{"formula": "Ga adatom on free-standing O-doped 1H-WSe2 monolayer (one upper-face Se replaced by O)", "case": "as adsorbed, incident from above", "xc": "r2SCAN+rVV10", "remark": "the spin state depends on the k-mesh", "Hirshfeld moment on Ga [μ_B]": 0.00, "N↑ − N↓ [μ_B]": 1}